Q: What does r²SCAN+rVV10 give for Hg2PdF4 (space group Immm)?
A: The effective mass of electrons along the crystallographic b axis is 1.7 m_e, the electron mass parallel to the a-axis is 3.1 m_e and the me* along c is 3.8 m_e.

Q: What does r²SCAN+rVV10 give for NdSe2 (space group P21/c)?
A: The me* along c is 0.31 m_e, the effective mass of electrons along the crystallographic b axis is 0.31 m_e and the electron mass parallel to the a-axis is 0.59 m_e.

Q: What does r²SCAN+rVV10 give for GaOBr (space group Pca21)?
A: The me* along c is 0.35 m_e, the electron mass parallel to the a-axis is 0.40 m_e and the effective mass of electrons along the crystallographic b axis is 0.40 m_e.

Task: estimate the r²SCAN+rVV10 result for C8H15NO6 (space group P1).
Answer: electron mass parallel to the a-axis 4.2 m_e

Task: estimate the r²SCAN+rVV10 result for RbK3S2 (space group Pmc21).
Answer: effective mass of electrons along the crystallographic b axis 0.33 m_e, me* along c 0.33 m_e and electron mass parallel to the a-axis 0.35 m_e

Task: estimate the r²SCAN+U+rVV10 result for Na2MnGeBr6 (space group R3).
Answer: me* in the ab plane 1.7 m_e and me* along c 1.1 m_e

Q: What does r2SCAN give for Mg4Nb2O9 (space group P-3c1)?
A: The me* in the ab plane is 2.0 m_e and the me* along c is 1.3 m_e.

Task: estimate the r2SCAN result for La2PuO6 (space group Immm).
Answer: electron mass parallel to the a-axis 2.1 m_e, effective mass of electrons along the crystallographic b axis 2.2 m_e and me* along c 2.7 m_e

Q: What does r2SCAN give for Rb2Cr2O7 (space group C2/c)?
A: The electron effective mass at 28° from the normal to the ab plane is 13 m_e, the effective electron mass m*e (∥ [10−1]) is 18 m_e and the effective mass of electrons along the crystallographic b axis is 29 m_e.

Q: What does r2SCAN give for Na2Ag(CO3)2 (space group P21/c)?
A: The me* along c is 3.9 m_e and the effective mass of electrons along the crystallographic b axis is 4.5 m_e.

Task: estimate the r2SCAN result for Li4GeO4 (space group Cmcm).
Answer: electron mass parallel to the a-axis 0.55 m_e, effective mass of electrons along the crystallographic b axis 0.60 m_e and me* along c 0.63 m_e

Q: What does r²SCAN+rVV10 give for Fr2(OH)Cl (space group P21/m)?
A: The electron effective mass perpendicular to the bc plane is 0.32 m_e, the effective mass of electrons along the crystallographic b axis is 0.33 m_e and the me* along c is 0.34 m_e.

Task: estimate the r²SCAN+rVV10 result for In2GaPuI6 (space group R3).
Answer: me* in the ab plane 10 m_e and me* along c 9.2 m_e

Task: estimate the r²SCAN+rVV10 result for C6H12N2O2S (space group P-1).
Answer: electron effective mass at 16° from [11−1] 1.4 m_e, electron effective mass me* at 19° from c 1.7 m_e and electron effective mass m* along a direction tilted 19° from the reciprocal axis a* 3.4 m_e

Task: estimate the r²SCAN+rVV10 result for FrAcS2 (space group R-3m).
Answer: me* in the ab plane 0.50 m_e and me* along c 0.58 m_e

Q: What does r²SCAN+rVV10 give for CsKCd2P2 (space group P-3m1)?
A: The me* in the ab plane is 0.074 m_e and the me* along c is 0.36 m_e.